{"compound": "clean (110) surface of tungsten", "system": "C atom (bonded to 2 H and 2 C) of intact adsorbed Si(nPr)Cl3, coverage 0.88 per nm²", "method": "r²SCAN on r²SCAN+rVV10 geometries", "remark": "at best metastable, as a reacted form is lower", "Bader effective charge of carbon in the ground state [e]": 0.06, "q_Bader(C) with the core hole (hole charge included) [e]": -1.06, "Bader electrons gained by the adsorbate upon core-hole creation (overestimates the charge transfer)": 0.37}
{"compound": "AlN", "system": "Hf_Al, net spin 1 μB at charge 0 and 2 μB at charge -1", "method": "HSE06", "remark": "the spin is unsure; such barriers missed their lab check, and real ones can be far lower", "classical electron-capture energy barrier from the crossing of the configuration-coordinate curves, initial charge 0 [eV]": 0.15, "Marcus electron-capture barrier, q = 0 [eV]": 0.14}
{"compound": "GaN", "system": "V_Ga–Mg_Ga complex, net spin 3 μB at charge -1 and 2 μB at charge -2", "method": "HSE06 + one-dimensional multiphonon theory", "remark": "the spin is unsure; the pair isn't bound at some charges; from an extrapolated curve; other routes probably dominate; such values missed their lab check badly, and real capture can be far faster", "direct non-radiative multiphonon capture cross-section for electrons at 300 K, defect initially in charge state -1 [cm²]": 2.6e-23, "direct non-radiative multiphonon capture cross-section for electrons at 150 K, defect initially in charge state -1 [cm²]": 2.6e-24, "direct non-radiative multiphonon capture cross-section for electrons at 450 K, defect initially in charge state -1 [cm²]": 1.7e-22, "direct multiphonon electron capture coefficient at 300 K for the defect in charge state -1 [cm³/s]": 6.7e-16, "activation energy of the electron capture cross-section near 300 K, charge state -1 [eV]": 0.11}
{"compound": "amorphous SiO2 with a surface OH density of 4.1 nm⁻²", "system": "reaction O-H* + O-Nb(NtBu)(NEt2)2* → (O)2Nb(NtBu)(NEt2)* + HNEt2 (later ligand exchange; following O-H* + Nb(NtBu)(NEt2)3 → O-Nb(NtBu)(NEt2)2* + HNEt2; the grafted Nb is bonded to one O of the surface), 1.45 nm² cell", "method": "r²SCAN+rVV10", "remark": "may be largely strain; one patch of a glass that a learned potential made", "zero-point vibrational energy correction to the reaction energy with the products separated [eV]": 0.02}